FePt₂ (#139), (001) slab, 22.6 Å slab | LDA | magnetic moment: 1.2 μB per atom
CeRuAsO (#129) | OFR2 | magnetic moment: 0.2 μB per atom
Co₃PtNi₃ (#176), (10-10) slab, 11.5 Å slab | r2SCAN+rVV10 | magnetic moment: 1.2 μB per atom
CoPt, (10-10) slab, thickness ~9 Å, Al replacing the outermost Pt atoms | r2SCAN | magnetic moment: 1.1 μB per atom
MgCoSn (P4/nmm) | r2SCAN | magnetic moment: 0.2 μB per atom
Nb (niobium metal), (001) slab, thickness ~14 Å, Ti replacing the outermost Nb atoms | r2SCAN | magnetic moment: 0.6 μB per atom
NiI₃ (#148), isolated sheet, 1-layer | LDA | magnetic moment: 0.3 μB per atom
CaNd₂Ni₄Ga₂ (#12) | PBEsol | magnetic moment: 0.7 μB per atom
Hf2Ti2Mn3Ir (Pmmm) | vdW-DF-cx | magnetic moment: 0.1 μB per atom
BaCoS2O8 (C2/m) | r2SCAN | magnetic moment: 0.2 μB per atom
Y₂V₂O₇ (#12), (110) slab, 10.7 Å slab | r2SCAN+D3(BJ) | magnetic moment: 0.2 μB per atom
VGe₂O₆ (#15), (001) slab, 7.8 Å slab | HSE12s | magnetic moment: 0.1 μB per atom
ZrMn6AlIn3Sn2 (P-6m2) | BEEF-vdW | magnetic moment: 1.2 μB per atom
MnRh₆In₅ (#65) | PBEsol | magnetic moment: 0.4 μB per atom
Pd₂NiF₈ (#12), (100) slab, 13.4 Å slab | SOGGA (remark: not the ground state; doubtful: the run may have ended in a false, metastable or unconverged electronic or spin state) | magnetic moment: 0.1 μB per atom
Hf5Co4Zn (P4/mmm), (110) surface, 6.7 Å film | HSE06 | magnetic moment: 0.2 μB per atom
Hf6CuTe2, (10-10) film, about 13 Å thick (on the ordered crystal's own axes), with Ti for the outermost Hf | r2SCAN | magnetic moment: 0.3 μB per atom
K2VBr6 (C2/m) | PBEsol | magnetic moment: 0.1 μB per atom
hcp nickel (#194), (10-11) slab, 3.7 Å slab | vdW-DF2 | magnetic moment: 0.7 μB per atom
Hf₂MnRh (#225), (110) slab, 9.0 Å slab | PBEsol | magnetic moment: 0.3 μB per atom
VGa₃ (#139), (100) slab, 3.7 Å slab | HSE06 | magnetic moment: 0.7 μB per atom
TmIn₃ (#221) | HSE06 | magnetic moment: 0.3 μB per atom
MnFe₂PdNi₂ (#123), (110) slab, 3.7 Å slab | PBEsol | magnetic moment: 1.9 μB per atom
CrIrGa₂ (#225), (110) slab, 6.4 Å slab | PBEsol | magnetic moment: 0.8 μB per atom